First-principles data

Rh atom inserted into amorphous Ta3N5, charge +3, mean over cells / r2SCAN (remark: a learned potential made the glass; charge or spin leaves the guest in some cells) / q_Bader(Rh) at the migration saddle: 0.63 e / total spin moment at the transition state (TS) of the hop: 0.0 μ_B / nearest-neighbor distance of Rh at the transition state of migration: 1.94 Å / elastic strain energy of the glass network at the migration transition state: 3.66 eV
lanthanum-doped HfO2 in the polar Pca2_1 phase, La on 6.25% of cation sites with compensating V_O on 1.56% of O sites, clamped to the polar phase's (001) plane at -3% biaxial strain, in its own lowest orientation, one quasi-random Hf30La2O63 cell / r2SCAN (remark: not checked against measurements) / min(apc, bpc, cpc): 4.905 Å / length of the middle pseudocubic axis: 5.123 Å / long-axis lattice parameter of the pseudocubic cell: 5.338 Å
low-cristobalite SiO2(101) carrying 4.9 single (Q³) SiOH groups per 100 Å², reaction Ta-O-H* + InMe3 → Ta-O-InMe2* + CH4 (next cycle's ligand exchange; following O-H* + TaCl5 → O-TaCl4* + HCl and then O-TaCl4* + H2O → O-TaCl3(OH)* + HCl and then O-TaCl3(OH)* + H2O → O-TaCl2(OH)2* + HCl and then O-TaCl2(OH)2* + H2O → O-TaCl(OH)3* + HCl and then O-TaCl(OH)3* + H2O → O-Ta(OH)4* + HCl; the grafted Ta is bonded to one O and one OH of the surface), 1.63 nm² cell / RPBE//r²SCAN+rVV10 (remark: not checked against measurements) / E(pre-reaction complex) − E(surface) − E(gas-phase reactant): 0.00 eV / ΔE from infinitely separated reactants to infinitely separated products: -1.39 eV / net energy change for adsorption plus surface reaction, starting from separated reactants and excluding product desorption: -1.32 eV / gaseous product desorption energy: -0.07 eV
O on N's site with added H near the interface of Si3N4 on the polar faces of GaN, 3.9 Å into the GaN from interface 1, the Ga face, (0001), of GaN against Si3N4 / TASK (remark: one site in one model; the same calculation in HSE06 missed its lab check) / energy of the +2/0 transition level relative to the valence-band edge of GaN: 1.69 eV
aqueous cleavage of the B-O bond of BF2-OSi(OH)3 (a cluster model of borosilicate glass) by HO2⁻ (keeping its O-O bond), 3 further explicit waters, etchant at 1 mol/L, associative path / PBE0-D3(BJ)/SMD//B3LYP-D4 (remark: this method missed its lab check; in ωB97M-V/SMD it lies below a neighboring minimum, so is no barrier from that side) / ΔG(separated reactants → TS2) at 25 °C (H transfer): -51.8 kJ mol⁻¹
clean (0001) surface of Co, reaction InMe3 → InMe2* + Me* (dissociative adsorption), 0.84 nm² cell / rev-vdW-DF2//r²SCAN+rVV10 (remark: not checked against measurements) / reaction energy with the separated reactants as the zero of energy, to the product: -2.14 eV / ΔE_rxn from the separated reactants to the product, at the most favourable site found: -2.22 eV
(0001)-oriented α-Al2O3 with its surface hydroxylated to 15.3 bridging OH per nm², Ru atom (in a molecule with no bond to the surface; bonded to 7 C) of intact adsorbed tricarbonyl(1,3-cyclohexadiene)ruthenium, coverage 0.73 per nm² / r²SCAN ΔSCF on r²SCAN+rVV10 geometries (remark: not checked against measurements; less sure for a transition metal in a compound) / core-level Ru 3d5/2 binding-energy shift (relative to Ru bonded to 7 C in gaseous Ru(chd)(CO)3): -0.85 eV / initial-state part of the Ru 3d5/2 shift (relative to Ru bonded to 7 C in gaseous Ru(chd)(CO)3): -0.13 eV / final-state (screening) part of the Ru 3d5/2 shift (relative to Ru bonded to 7 C in gaseous Ru(chd)(CO)3): -0.72 eV
hydroxylated monoclinic HfO2(-111) surface (2.3 terminal OH/nm², 2.3 bridging OH/nm²), C atom (bonded to 3 H and C; one of 6 alike) of intact adsorbed Mo(NtBu)2(NMe2)2, coverage 0.57 per nm² / r²SCAN+rVV10 / bond distance R(C–H): 1.09 Å / carbon–carbon bond length: 1.53 Å / vertical position with respect to the top non-H surface atom prior to adsorption: 3.9 Å